DFT results

Task: estimate the HSE06@PBE result for the orthorhombic Al₃As₂Sb (100) surface (Imm2, No. 44) (film thickness 8.3 Å).
Answer: ionisation energy 5.56 eV

Task: estimate the DFT-PBE result for an Al-for-Si substitution (site 3 of 15) in monoclinic GeSi₁₅ (Cm, No. 8) (1-in-45 replacement) (remark: doubtful: it includes the strain energy of another functional's geometry).
Answer: ΔE_sub 0.53 eV

Task: estimate the DFT-PBE result for BaPb2As2O8 (P1) (remark: doubtful: it includes the strain energy of another functional's geometry).
Answer: ΔE_mix vs. C2 Pb₃As₂O₈ and C2 Ba₃As₂O₈ 2.21 meV atom⁻¹

Task: estimate the DFT-r2SCAN result for a neutral Se interstitial in monoclinic Zn₅CdSe₅Te (Cm, No. 8) (36-atom simulation cell).
Answer: calculated largest energy gap near the Fermi level 1.409 eV and calculated energy separation between the highest filled and lowest empty states 1.409 eV